[PBE+D3(BJ)] indium monosulfide (InS) (P6_3/mmc), two-dimensional (2D) nanosheet, 1-layer-thick film: effective mass of electrons = 0.25 m₀
[WC] ordered Ga0.5Al1.5BAs3 (Cm): effective mass of electrons = 0.21 m₀
[PBE+D3] ordered Cd0.75Hg0.25Se0.5S0.5 (Pm): effective mass of electrons = 0.05 m₀
[TPSS] Tl3VSe3S (R3m) (remark: doubtful): effective mass of electrons = 1.35 m₀
[RPBE] AlB2P3 (I-4m2) (remark: doubtful): effective mass of electrons = 0.36 m₀
[PBE+D3(BJ)] ordered W0.75Mo0.25S1.5Te0.5 (Pm): effective mass of electrons = 0.60 m₀
[PBE] ordered LiTa0.5Nb0.5O3 (C2) (remark: doubtful): effective mass of electrons = 3.74 m₀
[PW91] GaVC2 (P6_3mc): effective mass of electrons = 0.63 m₀
[WC] ordered Al0.5Ga0.5P (Cm) (remark: doubtful): effective mass of electrons = 0.35 m₀
[LDA] Ba3Zr2Nb2O12 (R-3m): effective mass of electrons = 0.50 m₀
[PBE+D3(BJ)] BiTeI (P3m1), sheet, 3 layers: effective mass of electrons = 0.43 m₀
[PBE] gallium metaphosphate (GaP3O9) (Cc): effective mass of electrons = 0.57 m₀
[PBEsol] Cd2GeSiO6 (P21/c): effective mass of electrons = 0.23 m₀
[r2SCAN+rVV10] Sb2SSeTe (P2_1/m), two-dimensional (2D) nanosheet, 1-layer-thick film: effective mass of electrons = 0.15 m₀
[rev-vdW-DF2] Ge2NBr (Pmn2_1): effective mass of electrons = 0.30 m₀
[PBEsol] Bi4Se4IBr3 (Pm): effective mass of electrons = 0.28 m₀
[PBE+D3(BJ)] Ge3Sn3N8 (R-3m): effective mass of electrons = 0.10 m₀
[r²SCAN] ordered Cd0.8Hg0.2Se (Imm2): effective mass of electrons = 0.06 m₀
[LDA] tungsten disulphide (WS2) (P6_3/mmc), two-dimensional (2D) nanosheet, 2-layer-thick film: effective mass of electrons = 0.59 m₀
[rSCAN] ScAlSe3 (P3m1): effective mass of electrons = 0.59 m₀
[PBE] Cu2SeSO8 (Amm2): effective mass of electrons = 0.91 m₀
[LDA] ScHgGaO4 (R3m): effective mass of electrons = 0.29 m₀
[GLLB-SC] Zr2SnPtS8 (C2/m) (remark: doubtful): effective mass of electrons = 0.51 m₀
[LDA] InGaScAlO6 (Cm): effective mass of electrons = 0.35 m₀